Within HSE06-D3(BJ)//r2SCAN+rVV10, the reaction O-GaCl2* + H → O-GaCl* + HCl (ligand's removal by a hydrogen atom; following O-H* + GaCl3 → O-GaCl2* + HCl; the grafted Ga is bonded to one O and one OH of the surface) on alpha-cristobalite SiO₂ (101) surface, single silanol coverage 4.9 /nm² (1.63 nm² surface cell) (remark: not checked against measurements) is found to have an adsorption energy before reaction (negative if bound) of -0.05 eV, a reaction energy (from the separated reactants to the separated products) of 0.04 eV, a reaction energy (from the separated reactants to the adsorbed products, before desorption) of -0.37 eV and a desorption energy of the gaseous product of 0.41 eV.
Within HSE06-D3(BJ)//r2SCAN+rVV10, the reaction PH2C(CH3)3(g) → PH2* + C(CH3)3* (dissociative adsorption; PH2 goes to the Ge rest atom and C(CH3)3 to the Ge adatom) at an adatom and the nearest rest atom (bare Ge and bare Ge) on clean Ge(111)-(2×2) with adatoms (1.66 nm² surface cell) (remark: not checked against measurements) is found to have an adsorption energy before reaction (negative if bound) of -1.08 eV.
The etch step (*Si)2(*SiH)Si• + C2F6(g) → (*Si)2(*SiH)SiF + CF3(CF2)(g) (the dangling bond taking F from C2F6) on (2×1) Si(100) with one hydrogen atom chemisorbed on each atom of the surface dimers (1.18 nm² surface cell) was studied in rev-vdW-DF2//r2SCAN+rVV10 (remark: not checked against measurements), where its adsorption energy before reaction (negative if bound) equals -0.23 eV, its reaction energy (from the separated reactants to the separated products) equals -0.43 eV, its reaction energy (from the separated reactants to the adsorbed products, before desorption) equals -0.64 eV and its desorption energy of the gaseous product equals 0.21 eV.